Calculated properties

With PET-OMat-S (machine-learned potential), we obtain for In2BiSbS4 (space group C2/m) a softest optical mode frequency at q = 0 (negative if unstable) of -25.01 cm-1.

Calculations on beta′-CuZn with r²SCAN yield a ρ of 8.561 g cm⁻³, an average nearest-neighbor distance of 2.532 Å, a lattice parameter a of 2.924 Å and a mean distance between the copper site and the 8 closest atoms of 2.532 Å. As measured, CuZn (Pm-3m) has a density of 8.32 g/cm³ (zhanghengite, calculated from X-ray cell) and a = 2.96 Å (β', cP2).